Computed values

When Nb3W2Mo4 [I4/mmm, no. 139] (slab: large) is calculated with r2SCAN meta-GGA (remark: +3.37 eV on another face), the r²SCAN adsorption energy difference ΔE_C* − ΔE_O* is 2.78 eV. When pyrochlore La2Zr2O7 is calculated with r²SCAN+rVV10, the surface energy γ of the (001) face with its energetically favored termination is 1.696 J/m2.